First-principles data

compound & symmetry & method & remark & energy of mixing from NaHgSe and NaHgTe in the C2/m structure [meV/atom] \\
\hline
Na4Hg4TeSe3 & Cm & hybrid DFT (HSE06) & doubtful: it includes the strain energy of another functional's geometry & 2.393 \\